Calculated properties

Calculations on Na2NiSi11 (space group No. 131) (NM calculation) with HSE06 hybrid DFT yield an energy of formation of 0.00 eV/atom.

With HSE06 hybrid DFT, we obtain for WSiP3 (space group No. 160) a calculated band gap of 0.86 eV.

With r2SCAN+rVV10, we obtain for NaGeS2 (space group No. 166) an energy of formation of -0.68 eV/atom.

With r2SCAN meta-GGA, we obtain for BaSnSeS2 (space group Pnma) (carriers: electrons, per-atom: 0.1) a superconducting temperature with 0.1 electrons per atom in r2SCAN of 11.1 K, a superconducting temperature by anisotropic theory with 0.1 electrons per atom in r2SCAN of 11.8 K, an electron-phonon coupling λ with 0.1 electrons per atom in r2SCAN of 1.05 and a logarithmic mean energy of the phonons that couple with 0.1 electrons per atom in r2SCAN of 12.6 meV.

With linear response in r2SCAN, we obtain for LiGa2Ge2 (space group I-42d) an electron-phonon coupling λ of 0.52.

Calculations on BeGa2GeN4 (space group I-4) (temperature: 300) with Boltzmann equation in r2SCAN yield a mean lattice thermal conductivity in r2SCAN at 300 K of 75.1 W/(m K), a lattice thermal conductivity in its worst direction at 300 K by the Boltzmann equation in r2SCAN of 71.39 W/(m K), a ratio of the best direction's lattice thermal conductivity to the worst's at 300 K by the Boltzmann equation in r2SCAN of 1.08, a mean width of the phonons, as a share of their frequency, at 300 K by the Boltzmann equation in r2SCAN of 0.27 % and a share of the lattice thermal conductivity that is tunnelling between modes at 300 K by the Boltzmann equation in r2SCAN of 0.12 %.

Calculations on Na2MgSn (space group No. 194) (temperature: 600, bands: hse06, carriers: holes, doping: 19) with AMSET without the carriers' screening of phonons (r2SCAN's bands fitted to HSE06's, with spin-orbit coupling) yield a Seebeck coefficient with 10¹⁹ holes per cm³ at 600 K by AMSET of 66 μV/K, a peak power factor with holes at 600 K by AMSET of 19.8 μW/(cm K²), a peak power factor with holes at 600 K by AMSET along the best axis of 29.2 μW/(cm K²), a ratio of the best axis's peak power factor with holes at 600 K by AMSET to the worst axis's at that doping of 1000 and a peak figure of merit with holes at 600 K for an assumed lattice of 0.55.

Calculations on ordered In0.5Ga0.5Se0.5S0.5 (space group No. 186) with r2SCAN with independent particles and HSE06's gap, where absorption reaches 1 per μm yield a photon energy at which absorption reaches 1 per μm of 1.87 eV.